A neutral Tl-on-Ag antisite in PdAgTl2Cl6 (#225) (40-atom cell) was studied in MGGAC, where its density of states within about 0.4 eV of the Fermi energy equals 0.248 states/eV per atom. Within HISS, Li2Nb2Se3S(11-20) (#156) (5.2 Å film) is found to have an electron affinity χ of 4.23 eV. Within DFT-r2SCAN, B substituting for Se in rock-salt ScSe (Fm-3m) (1 in 16) (remark: doubtful) is found to have an energy of substitution of 1.31 eV. Within DFT-PBEsol, a Ta substitutional on Sc in Heusler ScCu2Al (1 in 8) is found to have an energy of substitution of 1.09 eV. A Mn substitutional on Fe in Fe2Pd5 (#2) (1 in 8) was studied in DFT (LDA), where its density of states within about 0.4 eV of the Fermi energy equals 0.850 states/eV per atom, its near-EF spin polarization equals -51.35 %, its total magnetization of the cell equals 32.46 Bohr magnetons and its maximum local spin moment equals 3.736 Bohr magnetons. Within HISS, PtPdTe4(110) (#12) (11.9 Å film) is found to have a calculated energy band gap of 0.00 eV. Within DFT-r2SCAN, a S substitutional on O in YAsO (#8) (1 in 10) (remark: doubtful: it includes the strain energy of another functional's geometry) is found to have an energy of substitution of 4.61 eV. Within DFT-r2SCAN, a neutral Pd vacancy in PtPdSi (P4/nmm) (24-atom cell) is found to have a density of states within about 0.4 eV of the Fermi energy of 0.214 states/eV per atom. The (100) surface of Ni2Ge3O8 (C2/m) (9.4 Å film) was studied in DFT-r2SCAN, where its maximum local spin moment equals 1.677 Bohr magnetons. Si6CSn3Ge2 (#5) was studied in rSCAN, where its density of states within about 0.4 eV of the Fermi energy equals 0.064 states/eV per atom. Mg5VRh6 (#65) was studied in PET-MAD-S 1.6 (machine-learned potential), where its average volume per atom equals 14.4 Å3/atom. A neutral Ga interstitial in In2GaAl3Sb6 (#156) (36-atom cell) was studied in DFT-r2SCAN, where its displacement d_max of the most displaced host atom equals 0.161 Å.